hybrid DFT (HSE06) predicts that an O vacancy with 2 of its neighboring O swapped for 2 N, near the a-SiO₂/a-InGaZnO₄ interface (3.3 Å into the amorphous InGaZnO4 from interface 1) (remark: one site in one model; shallow levels aren't counted; includes a wider rearrangement of the stack; a more oxidized form may be more stable) has a stable defect charge at EF − EV = 0, with EV that of a-InGaZnO₄ of 6 e and an equilibrium charge state at EF = EC in a-InGaZnO₄ of 0.00 e.